Simulation summary

crystal, system, functional, remark, result
"F-transfer step from adsorbed MoOF₃ to the Mo(110) surface, MoOF₃* → MoOF₂* + F*", -, optB88-vdW//rev-vdW-DF2, this method puts whole depositions too far uphill, "surface reaction energy ΔE, each adsorbate in its own cell -0.16 eV"
bare Ru(0001), "reaction Hf(NMe2)4 → Hf(NMe2)3* + NMe2* (Hf(NMe2)4 = tetrakis(dimethylamido)hafnium) at a full inhibitor layer of C6H6 (bound by C6H6 → C6H6*; 2.5 per nm²), 1.57 nm² cell", r²SCAN+rVV10, "not checked against measurements; the inhibitors move aside, over an unknown barrier", ΔE_rxn (separated reactants → adsorbed products) 0.51 eV
reaction Ir(MeCp)(cod)* + O* → Ir(cod)* + cyclo[C(CH3)(O)CHCHCHCH]* on Ir(111), "cod: 1,5-cyclooctadiene", RPBE//rev-vdW-DF2, this method puts whole depositions too far uphill, "surface reaction energy ΔE, each adsorbate in its own cell -1.72 eV"
reaction Al(CH3CH(CH2)CH3)(EtCp)* → Al(CH3CH(CH2)CH3)* + (EtCp)* on Al/Ir-terminated IrAl(110), -, optB88-vdW//rev-vdW-DF2, this method puts whole depositions too far uphill, "surface reaction energy ΔE, each adsorbate in its own cell -0.09 eV"
"methylated amorphous SiO2 (a model of SiOCH), with 2.8 Si-CH3 and 1.4 OH per nm²", "reaction O-H* + Ru(dmpd)2 → O-Ru(dmpd)* + Hdmpd (Ru(dmpd)2 = bis(2,4-dimethylpentadienyl)ruthenium), 1.45 nm² cell", HSE06-D3(BJ)//r²SCAN+rVV10, not checked against measurements; one patch of a glass that a learned potential made; the slab may have a lower form, ΔE_rxn (separated reactants → adsorbed products) -0.53 eV; ΔE_rxn (separated reactants → separated products) 0.87 eV; desorption energy E_des of the gas-phase product 1.39 eV
splitting of AlH(CH₃)₂* into AlH(CH₃)* and CH₃* on the Al₃Ta(110) surface with aluminum as the outermost layer, -, optB88-vdW//rev-vdW-DF2, this method puts whole depositions too far uphill, "surface reaction energy ΔE, each adsorbate in its own cell 0.27 eV"
decomposition of SiCl₂* to SiCl* + Cl* over silicon-terminated C54 TiSi₂(111) with additional preadsorbed silicon (17.6 atoms/nm²), in-plane cell area 1.36 nm², optB88-vdW//rev-vdW-DF2, not checked against measurements; the surface itself rearranges; the layer rearranges into a lower form than its reference; an adsorbed state may be short-lived; the layer has a lower arrangement that the search missed; the search may have missed a lower arrangement of the layer, "surface reaction energy ΔE, each adsorbate in its own cell -0.03 eV"
splitting of N₂H₄* into 2 NH₂* on the rhodium (111) facet bearing an acetylacetonate (acac) adlayer of 1.9 ligands per nm², "1.57 nm² cell, acac: acetylacetonate", RPBE//rev-vdW-DF2, not checked against measurements, "surface reaction energy ΔE, each adsorbate in its own cell -0.96 eV"
dissociation of Zn(acac)* into Zn* and acac* on Ni(111), acac: acetylacetonate, r²SCAN+rVV10//rev-vdW-DF2, this method puts whole depositions too far uphill, "surface reaction energy ΔE, each adsorbate in its own cell -0.04 eV"
"W (110), bare", "reaction HfCp(NMe2)3 → C11H22HfN3* + H* (by C-H scission; HfCp(NMe2)3 = (cyclopentadienyl)tris(dimethylamido)hafnium) at a full inhibitor layer of benzaldehyde (bound by benzaldehyde → C7H5O* + ½ H2; 2.0 per nm²), A = 1.48 nm² per cell", r²SCAN+rVV10, "not checked against measurements; a product has no bond to the surface, and might desorb", ΔE_rxn (separated reactants → adsorbed products) -0.68 eV
reaction Ti(N(CH3)2)Cl* → Ti(N(CH3)2)* + Cl* on N/Ti-terminated TiN(100), -, optB88-vdW//rev-vdW-DF2, this method puts whole depositions too far uphill, "surface reaction energy ΔE, each adsorbate in its own cell 1.56 eV"
AlH(N(CH₃)₂)* → Al(N(CH₃)₂)* + H* on the Al/Ni-terminated NiAl(110) surface, -, r²SCAN+rVV10//rev-vdW-DF2, this method puts whole depositions too far uphill, "surface reaction energy ΔE, each adsorbate in its own cell -0.06 eV"
Si(100)-(2×1):F with one F on each dimer atom, "etch step (*Si)SiF3 → *SiF + SiF2(g) (SiF2 leaving; once the site has reacted with 2 F2), surface area of 1.18 nm² per cell", HSE06-D3(BJ)//r²SCAN+rVV10, not checked against measurements, ΔE_rxn before desorption of the products 2.04 eV
Sc(C₂H₅)I₂(a) → Sc(C₂H₄)I₂(a) + H(a) on Al₃Sc(111)-Al/Sc, -, RPBE//rev-vdW-DF2, this method puts whole depositions too far uphill, "surface reaction energy ΔE, each adsorbate in its own cell 0.29 eV"
hydroxylated m-ZrO₂(-111) with 4.5 × 10¹⁴ bridging OH/cm², "reaction O-[C3H9Si]* + MoO2Cl2 → O-MoO2Cl* + [C3H9Si]Cl at a full inhibitor layer of (dimethylamino)trimethylsilane (bound by SiMe3(NMe2) + H* → SiC3H9* + C2H7N; 3.0 per nm²), A = 1.33 nm² per cell", HSE06-D3(BJ)//r²SCAN+rVV10, not checked against measurements, ΔE_rxn (separated reactants → adsorbed products) -1.31 eV; ΔE_rxn (separated reactants → separated products) -0.97 eV
the reaction AlH(CH3)2* + RuCl4* → AlH(CH3)2Cl* + RuCl3* on Al-terminated RuAl(100), -, RPBE//rev-vdW-DF2, this method puts whole depositions too far uphill; a bond is so stretched that an adsorbate may be little more than its pieces, "surface reaction energy ΔE, each adsorbate in its own cell -0.29 eV"
non-crystalline Si₃N₄, "reaction Si-N + H2S → Si-SH + H-N of one molecule with one Si-N bond, averaged over 3 representative bonds", r²SCAN+rVV10, this method missed its lab check on reaction energies; a learned potential made the glass; many such bonds gave no path; at some sites the attacked bond doesn't fully break, "ΔE_rxn (vs. free molecule + empty glass, negative = favourable) 2.98 eV"
a-MoO₃ with 4.1 OH/nm² (Mo native oxide model), "reaction O-H* + HfCp2Cl2 → O-Hf(C5H5)Cl2* + CpH (HfCp2Cl2 = dichlorobis(cyclopentadienyl)hafnium), A = 1.46 nm² per cell", optB88-vdW//r²SCAN+rVV10, not checked against measurements; includes a surface proton's move; one patch of a glass that a learned potential made, ΔE_rxn (separated reactants → separated products) -0.81 eV
the reaction MoH2* + H* → MoH* + H2* on Mo/N-terminated β-Mo2N(001), -, RPBE//rev-vdW-DF2, this method puts whole depositions too far uphill, "surface reaction energy ΔE, each adsorbate in its own cell 0.85 eV"
the reaction SiH3CH3* → SiH2CH3* + H* on Si-terminated NbSi2(10-12), -, RPBE//rev-vdW-DF2, not checked against measurements, "surface reaction energy ΔE, each adsorbate in its own cell -0.62 eV"
otherwise clean Si(001)-2×1 with one Sb atom as the first atom's dimer partner, "reaction Cl* + H* → HCl(g) (recombinative desorption) at neighbouring atoms of two dimers in one row (Si-Cl and Si-H), A = 2.36 nm² per surface cell", HSE06-D3(BJ)//r²SCAN+rVV10, not checked against measurements, reaction energy to the separated products 2.94 eV; energy of reaction to the adsorbed products (desorption not included) 2.63 eV; desorption energy E_des (gaseous product) 0.31 eV
a-SiO₂ with OH:Si = 1:6 (Si₃₆O₇₅H₆ cell), "reaction Si-O + HF → Si-F + H-O of one molecule with one Si-O bond, for one representative 1.62 Å Si–O bond, attacked Si coordinated by 4 O, leaving O by 2 Si, Si–O–Si angle 142°", r²SCAN on r²SCAN+rVV10 geometries, the same calculation in r2SCAN+rVV10 missed its lab check on reaction energies; the glass is a bond-switching model, "ΔE_rxn (vs. free molecule + empty glass, negative = favourable) -0.05 eV"